Calculated properties

[r²SCAN] antiperovskite Ho₃InN, element: F (remark: 4f levels left out): average F binding energy at interstitial sites = 4.93 eV atom⁻¹, volumetric swelling on fluorine uptake = 30.6 %, inserted F per f.u. = 2, energy of the F-filled structure relative to competing phases = 245 meV per atom
[r²SCAN+rVV10] Ac₅SbSe₄ (No. 139), element: F: average F binding energy at interstitial sites = 5.78 eV atom⁻¹, volumetric swelling on fluorine uptake = 6.2 %, inserted F per f.u. = 4, energy of the F-filled structure relative to competing phases = 87 meV per atom, average binding energy of inserted F = 5.78 eV
[r²SCAN] BiNi₂ScY₄ (No. 140), element: F: average F binding energy at interstitial sites = 5.82 eV atom⁻¹, volumetric swelling on fluorine uptake = 2.6 %, inserted F per f.u. = 1, energy of the F-filled structure relative to competing phases = 36 meV per atom, average binding energy of inserted F = 5.82 eV
[r²SCAN+rVV10] GdScSb (P4/nmm): average F binding energy at interstitial sites = 5.27 eV atom⁻¹, volumetric swelling on fluorine uptake = 5.8 %, energy of the F-filled structure relative to competing phases = 122 meV per atom, average binding energy of inserted F = 5.27 eV, magnitude of ΔV per incorporated F atom = 4.5 Å3
[r²SCAN+rVV10] BaCaSb (No. 139), element: F: average F binding energy at interstitial sites = 6.08 eV atom⁻¹, volumetric swelling on fluorine uptake = -4.0 %, inserted F per f.u. = 0.5, energy of the F-filled structure relative to competing phases = 18 meV per atom, average binding energy of inserted F = 6.08 eV
[r²SCAN+rVV10] Ba₃Bi₂Ca₃In (No. 189), element: F: average F binding energy at interstitial sites = 6.15 eV atom⁻¹, volumetric swelling on fluorine uptake = 1.2 %, inserted F per f.u. = 1, energy of the F-filled structure relative to competing phases = 7 meV per atom, average binding energy of inserted F = 6.15 eV
[r²SCAN] Ba₂Bi (No. 139): average F binding energy at interstitial sites = 6.21 eV atom⁻¹, volumetric swelling on fluorine uptake = 8.7 %, inserted F per f.u. = 1, energy of the F-filled structure relative to competing phases = 6 meV per atom, average binding energy of inserted F = 6.21 eV
[r²SCAN+rVV10] Ac₂Pm₃S₄ (No. 164), element: F (remark: 4f levels left out): average F binding energy at interstitial sites = 5.87 eV atom⁻¹, volumetric swelling on fluorine uptake = 1.2 %, energy of the F-filled structure relative to competing phases = 87 meV per atom, average binding energy of inserted F = 5.87 eV, magnitude of ΔV per incorporated F atom = 1.4 Å3